Computed values

1. h-boron nitride, B on the N site (B_N), at the measured lattice, charge +1, spin 1/2, about C1 symmetry: DD-PBE0 on HSE06 geometries (remark: the state is in doubt) summed spin population Σρ(B) 0.79 electrons, summed spin population Σρ(N) 0.21 electrons